Computed values

According to DFT-LDA, Pb substituting for Al in ScTiCu4GaAl (P4/mmm) (1 in 4) has an average DOS within approximately ±0.4 eV of the Fermi level of 0.330 states/eV per atom.
At the HSE06 hybrid DFT level, Zn substituting for Pd (site 2 of 4) in PtPd9Bi2 (P4/mmm) (1 in 18) shows an average DOS within approximately ±0.4 eV of the Fermi level of 0.395 states/eV per atom.